Simulation summary

| compound | space group | system | observed | theory | result |
|---|---|---|---|---|---|
| MoC | P6_3/mmc | P = 10 GPa | MoC (hcp) at ambient pressure: density 8.58 g/cm³ | PBE | unit cell dimension a 2.884 Å; cell length c 5.678 Å; volumetric mass density 8.766 g cm⁻³; mean NN distance 2.188 Å; shortest interatomic distance involving Mo 2.188 Å |
| B2 YZn | Pm-3m | - | a = 3.558 Å (β' (ordered beta-brass type), single crystal, 4.2 K, X-ray diffraction) | PBEsol | unit cell dimension a 3.520 Å; volumetric mass density 5.874 g cm⁻³; mean NN distance 3.048 Å |
| HfZr2TiO8 | Cmmm | - | - | PBE | unit cell dimension a 6.812 Å; b-axis length 6.842 Å; cell length c 6.372 Å; volumetric mass density 6.002 g cm⁻³; mean NN distance 2.036 Å |
| rutile-type TaO2 | - | - | a = 4.709, c = 3.065 Å (tetragonal), density 10 g/cm³ (tetragonal, 298 K) | PBEsol | unit cell dimension a 4.958 Å; cell length c 2.850 Å; volumetric mass density 10.10 g cm⁻³; mean NN distance 2.007 Å |
| In2V2O3S3 | C2 | (001) plane strained biaxially by +0.8% | - | PBE | unit cell dimension a 10.91 Å; b-axis length 5.807 Å; cell length c 6.251 Å; volumetric mass density 4.590 g cm⁻³; mean NN distance 2.152 Å; shortest O nearest-neighbour distance 1.898 Å |
| SnSi5Ge6 | Pm | uniaxially strained by +0.8% along [100] | - | r2SCAN | unit cell dimension a 6.963 Å; b-axis length 3.977 Å; cell length c 9.756 Å; volumetric mass density 4.271 g cm⁻³; mean NN distance 2.413 Å; shortest Si nearest-neighbour distance 2.369 Å |
| CaZrIr6Si4 | P6/mmm | - | - | PBE | unit cell dimension a 5.500 Å; cell length c 7.415 Å; volumetric mass density 11.94 g cm⁻³; mean NN distance 2.551 Å |
| Sn3SiO8 | Pmmm | (010) plane strained biaxially by -1% | - | PBE | unit cell dimension a 3.086 Å; b-axis length 6.612 Å; cell length c 6.636 Å; volumetric mass density 6.282 g cm⁻³; mean NN distance 1.961 Å; shortest Si nearest-neighbour distance 1.867 Å |
| cubic ZrN | - | - | a = 4.56 Å (NaCl type), density 7.35 g/cm³ (theoretical full density) | PBEsol | unit cell dimension a 4.552 Å; volumetric mass density 7.410 g cm⁻³; mean NN distance 2.276 Å; shortest N nearest-neighbour distance 2.276 Å; longest N bond length in the first coordination shell 2.276 Å |
| K2CdCoF6 | C2 | - | - | PBE+U | unit cell dimension a 6.082 Å; b-axis length 6.080 Å; cell length c 8.630 Å; β (conventional cell) 90.20 degrees |
| FeCo2NiB4 | Pm | (100) plane strained biaxially by -3% | - | PBE | unit cell dimension a 4.047 Å; b-axis length 2.944 Å; cell length c 5.091 Å; volumetric mass density 7.546 g cm⁻³; mean NN distance 1.937 Å; shortest Ni nearest-neighbour distance 2.107 Å |
| Zr2W2C3 | R3m | - | - | r2SCAN | unit cell dimension a 3.166 Å; cell length c 30.70 Å; volumetric mass density 10.96 g cm⁻³; mean NN distance 2.195 Å; shortest W nearest-neighbour distance 2.109 Å; longest W bond length in the first coordination shell 2.138 Å |
| KInS2 | R-3m | +1.5% biaxial strain in the (0001) plane | KInS2 (α-NaFeO2 type, R-3m): a = 3.875, c = 21.794 Å (normal conditions, quenched high-pressure phase) | PBEsol | unit cell dimension a 3.935 Å; cell length c 21.46 Å; volumetric mass density 3.773 g cm⁻³; mean NN distance 2.789 Å; shortest S nearest-neighbour distance 2.669 Å; longest S bond length in the first coordination shell 2.669 Å |
| Ta2W3C2N3 | P3m1 | (0001) plane strained biaxially by -0.5% | - | PBEsol | unit cell dimension a 2.893 Å; cell length c 14.25 Å; volumetric mass density 15.74 g cm⁻³; mean NN distance 2.182 Å; shortest N nearest-neighbour distance 2.169 Å; longest N bond length in the first coordination shell 2.244 Å |
| Ag4In2SnSb | Pmm2 | at 3 GPa | - | PBE | unit cell dimension a 4.541 Å; b-axis length 6.033 Å; cell length c 6.315 Å; volumetric mass density 8.654 g cm⁻³; mean NN distance 2.908 Å; shortest Sn nearest-neighbour distance 2.925 Å |
| K2SbNbO6 | Pmm2 | -3% biaxial strain in the (100) plane | - | PBEsol | unit cell dimension a 4.027 Å; b-axis length 7.691 Å; cell length c 3.885 Å; volumetric mass density 5.367 g cm⁻³; mean NN distance 2.106 Å; shortest Nb nearest-neighbour distance 1.924 Å |